YMoN3 [C2/c]
functional: r2SCAN
magnetic moment: 0.00 μB per atom

ordered Hf0.5Zr0.5N [P4/mmm], wavelength: 633, thickness: 10
functional: r2SCAN
contrast of the reflectance between polarisations at 633 nm: 0 points

RbSnGe2As3 [Pnma], temperature: 300, bands: hse06, carriers: holes, doping: 19
functional: AMSET without the carriers' screening of phonons (r2SCAN's bands fitted to HSE06's, with spin-orbit coupling)
mobility of holes at 300 K by AMSET: 15 cm²/(V s)
mobility of holes at 300 K by AMSET along the second-best axis: 14 cm²/(V s)
share of polar phonons in the pure crystal's scattering of holes at 300 K: 83 %
rate at which polar phonons scatter holes in the pure crystal at 300 K: 77.6 per ps
mobility with 10¹⁹ holes per cm³ at 300 K by AMSET: 10 cm²/(V s)
conductivity with 10¹⁹ holes per cm³ at 300 K by AMSET: 16 S/cm

MgZnGe2As4 [P2221]
functional: HSE06
computed band gap: 1.24 eV

CuPt2RhO6 [C2/m], temperature: 300, mass of: Pt, mass: 58.9
functional: Boltzmann equation in PET-MAD, on a structure that the potential relaxed and DFT didn't, with Pt's mass set to 58.9
mean lattice thermal conductivity at 300 K by the Boltzmann equation in a learned potential, with one element's mass changed: 38.29 W/(m K)
lattice thermal conductivity in its best direction at 300 K by the Boltzmann equation in a learned potential, with one element's mass changed: 51.98 W/(m K)
lattice thermal conductivity in its worst direction at 300 K by the Boltzmann equation in a learned potential, with one element's mass changed: 19.98 W/(m K)
ratio of the best direction's lattice thermal conductivity to the worst's at 300 K by the Boltzmann equation in a learned potential, with one element's mass changed: 2.60
mean lattice thermal conductivity with one isotope of each element at 300 K by the Boltzmann equation in a learned potential, with one element's mass changed: 39.00 W/(m K)
mean width of the phonons, as a share of their frequency, at 300 K by the Boltzmann equation in a learned potential, with one element's mass changed: 0.46 %

cristobalite-like GeSe2 [I-42d]
functional: r2SCAN+rVV10
formation energy: -0.30 eV per atom
experiment: GeSe2 (phase not stated): formation enthalpy -93.2 kJ/mol (single crystal, 298.15 K, mean of two discrepant calorimetric methods, uncertainty 12 kJ/mol, fluorine combustion)

Ta4O [C2/m], (0 1 0) surface plane
functional: PBEsol
surface energy: 2.40 J/m²

Sr3Ge2N2 [P21/m], (30-2) surface
functional: r2SCAN+rVV10
surface energy: 0.90 J/m²

ZrTaMn2Ni4Sb4 [I-4]
functional: r2SCAN
volume: 18.0 Å³ per atom

TlBi [P2_1/m]
functional: r2SCAN
density: 10.69 g/cm³
energy above competing phases: 35 meV/atom
cohesive energy: 2.17 eV/atom
states at Fermi level: 0.46 per eV per atom

Cu2CdGeTe3S [Cm]
functional: r2SCAN+rVV10
density: 5.85 g/cm³
energy above competing phases: 34 meV/atom
cohesive energy: 3.29 eV/atom

K3Mo2O7 [I4/mmm]
functional: r2SCAN+rVV10
volume: 13.4 Å³ per atom

BeGa2GeN4 [I-4]
functional: HSE06
computed least direct gap: 3.91 eV

Ru2B [P63/mmc], spin-orbit: if heavy
functional: r2SCAN
resistivity at 300 K of a square wire 8 nm wide in r2SCAN, with any correction for spin-orbit coupling: 15.8 μΩ cm

pyrite-type ruthenium ditelluride, temperature: 600, bands: hse06, carriers: holes, doping: 21
functional: strained cells' levels (r2SCAN, without spin-orbit coupling)
holes' deformation potential: 0.6 eV

LaYTc2O10 [P-4m2]
functional: r2SCAN
density: 4.08 g/cm³
cohesive energy: 5.77 eV/atom

Rb3BaBi4O12 [P4/mmm]
functional: r2SCAN+rVV10
bulk modulus: 121 GPa

CoZnIn2 [P42/mnm]
functional: r2SCAN
density: 7.89 g/cm³
energy above competing phases: 8 meV/atom
cohesive energy: 2.77 eV/atom

Cd11Ge2Te11 [Pmm2]
functional: r2SCAN+rVV10 with independent particles and HSE06's gap, where absorption reaches 1 per μm
photon energy at which absorption reaches 1 per μm: 1.10 eV

BiScO3 (bismuth scandate) [R3c]
functional: r2SCAN+rVV10
shear modulus: 44 GPa
Young's modulus: 116 GPa

Ca6FeN5 [R3c]
functional: Boltzmann equation in r2SCAN
share of the lattice thermal conductivity that is tunnelling between modes in r2SCAN at 300 K: 32 %
mean width of the phonons, as a share of their frequency, in r2SCAN at 300 K: 4.6 %

LiCu2Si3P3S3 [P3_1]
functional: r2SCAN+rVV10
bulk modulus: 85 GPa

Sc2SbTe [P6_3/mmc], spin-orbit: if heavy
functional: the Boltzmann equation for a metal (on r2SCAN's electron-phonon coupling, with PBEsol's spin-orbit correction)
phonon-limited resistivity at 300 K in r2SCAN, with any correction for spin-orbit coupling: 34.36 μΩ cm
phonon-limited resistivity at 300 K along the best direction: 27.13 μΩ cm
ratio of the highest to the lowest resistivity by direction: 2.71
mean free path of electrons at 300 K in r2SCAN, with any correction for spin-orbit coupling: 6.1 nm
Drude lifetime of the electrons at 300 K in r2SCAN, with any correction for spin-orbit coupling: 14.1 fs
resistivity at 300 K of a square wire 8 nm wide in r2SCAN, with any correction for spin-orbit coupling: 41.7 μΩ cm

BaSr3In5Ga3Ge15 [R3]
functional: r2SCAN
shear modulus: 27 GPa
Young's modulus: 69 GPa

MnSnGeO6 [P312], temperature: 300
functional: HSE06
share of the heat-carrying phonons' scattering that is by four-phonon collisions at 300 K by the Boltzmann equation in HSE06: 2.1 %
free path beyond which half of the heat is carried at 300 K by the Boltzmann equation in HSE06: 126.1 nm

La5CuGeS4 [R3m]
functional: r2SCAN
width of the hyperbolic range of photon energy: 0.00 eV
chroma C*: 3
lightness L*: 61
redness a*: 3
yellowness b*: 2
least plasma energy over polarisations: 2.28 eV

HgTe3 [C2]
functional: r2SCAN+rVV10
density: 7.49 g/cm³
energy above competing phases: 15 meV/atom
cohesive energy: 2.10 eV/atom

LaScGaN3 [Cc]
functional: at 0 K, r2SCAN
largest clamped Pockels coefficient r: 5.50 pm/V
largest clamped n³r over the permittivity along the field: 4.10 pm/V
clamped n³r in the best direction: 85.9 pm/V

VO2F (vanadium dioxyfluoride) [Pmmn], (1 1 0) surface plane
functional: r2SCAN+rVV10
remark: may be polar
surface energy: 1.93 J/m²

MnTi2O5 [Cmcm], gap: G0W0, wavelength: 193, period: 100, width: 30, height: 150
functional: r2SCAN+U with the gap of VASP's G0W0 from r2SCAN, with independent particles
film's refractive index n at 193 nm: 2.10
film's extinction coefficient k at 193 nm: 1.01

Cs2AgNbSe4 [Fddd]
functional: r2SCAN+rVV10
bulk modulus: 18 GPa

NaCl-type cadmium telluride, spin-restricted
functional: r2SCAN
density: 7.08 g/cm³
cohesive energy: 2.07 eV/atom
states at Fermi level: 0.425 per eV per atom
experiment: CdTe (zincblende, F-43m): density 5.854 g/cm³; CdTe (β, F-43m): cohesive energy 2.08 eV per atom (298 K)